Calculated properties

Within HSE06 ΔSCF on r²SCAN+rVV10 geometries, a C atom (in C9H23HfN3; bonded to 2 H, N and C; one of 2 alike) of the adsorbed product of the step O-Hf(NEtMe)3* + O → O-Hf(NEtMe)2(NMeCHMe)* + OH (earlier: Hf(NEtMe)4 binds at O-H and loses NEtMe as HNEtMe) on hydroxylated monoclinic HfO2 (-111) facet with 2.3 terminal OH and 2.3 μ-OH groups per nm² (at a coverage of 0.76/nm²) (remark: its lab check passed, but had no case like this; the product may have lower forms) is found to have a C 1s binding energy (referenced to the vacuum level of the adsorbate-free surface, calibrated to one measured line) of 290.42 eV.